First-principles data

1. Ba4V2Se5S3 in P1: vdW-DF2 (remark: doubtful: it includes the strain energy of another functional's geometry) formation energy referenced to the P21/m phases of Ba$_2$VS$_4$ and Ba$_2$VSe$_4$ -9.150 meV atom⁻¹